Computed values

At the HSE06 level, a sheet of Ca2MnBr6 in C2/m (2 layers) (remark: doubtful) shows a hole mass (harmonic mean over directions) of 0.931 m_e.
According to r²SCAN, ordered CdSi₀.₇₅Ge₀.₂₅PAs in P1 has a hole mass (harmonic mean over directions) of 0.203 m_e and an energy of mixing from CdSiPAs and CdGePAs in the Cc structure of 0.714 meV/atom.
At the SCAN level, YScN2 in Pmmm shows a hole mass (harmonic mean over directions) of 0.366 m_e.
At the r2SCAN+D3(BJ) level, a sheet of 4H-AgI in P63mc (2 layers) shows a hole mass (harmonic mean over directions) of 0.573 m_e.
At the rev-vdW-DF2 level, Ag₃K₃Sb₂ in R3̄m (remark: doubtful) shows a hole mass (harmonic mean over directions) of 0.545 m_e.
According to HSE06, ordered CuCNSe₀.₂₅S₀.₇₅ in R3m has a hole mass (harmonic mean over directions) of 0.645 m_e and an energy of mixing from CuCNS and CuCNSe in the R3m structure of 1.410 meV/atom.
According to r2SCAN+SOC, ordered AgAl₀.₇₅Ga₀.₂₅Se₂ in P1 has a hole mass (harmonic mean over directions) of 0.428 m_e.
According to PBEsol, Nb₄CdCaO₁₂ in C2/m (remark: doubtful) has a hole mass (harmonic mean over directions) of 1.326 m_e.
At the WC level, Li2ZnSiSeSTe2 in P1 (remark: doubtful) shows a hole mass (harmonic mean over directions) of 0.811 m_e.
At the r2SCAN+SOC level, Pt₃Ti₃Ge₂Si in Imm2 shows a hole mass (harmonic mean over directions) of 0.642 m_e.
At the r²SCAN level, Sr₃PSb in Pmmn shows a hole mass (harmonic mean over directions) of 0.793 m_e, a shear modulus (Hill average) of 22.94 GPa, a Young's modulus (Hill average) of 57.00 GPa, a Poisson's ratio (Hill average) of 0.242, a longitudinal speed of sound in a polycrystal of 4.108 km/s and a transverse speed of sound in a polycrystal of 2.395 km/s.
According to r²SCAN, SnKH in P2₁/m has a hole mass (harmonic mean over directions) of 0.495 m_e.